First-principles data

With MACE-MPA-0 (machine-learned potential), we obtain for SbAlP$_{2}$ (space group #160) a softest optical mode frequency at q = 0 (negative if unstable) of 31.81 cm^-1. With Tersoff (force field), we obtain for ordered Si$_{0.5}$Ge$_{0.5}$ (space group #51) (+3% biaxial strain in the (010) plane) a softest optical mode frequency at q = 0 (negative if unstable) of 181.6 cm^-1. With PBE+D3(BJ), we obtain for hexagonal close-packed Zn (at 6 GPa) a N(E) within ~0.2 eV of E$_{F}$ of 0.172 states/eV per atom and a mean Fermi speed of 14.74 10⁵ m/s. With rSCAN, we obtain for Ru$_{3}$Ta (space group #221) a N(E) within ~0.2 eV of E$_{F}$ of 1.060 states/eV per atom and a mean Fermi speed of 5.076 10⁵ m/s.